{"compound": "Co1 Sc1 Se1 Te1", "space_group": "P3m1", "system": "(11-20) facet, d_slab = 7.4 Å", "method": "DFT (LDA)", "avg. NN distance r_NN [Å]": 2.415, "distance between the top and bottom atomic planes of the slab [Å]": 6.532, "smallest interatomic separation [Å]": 2.264}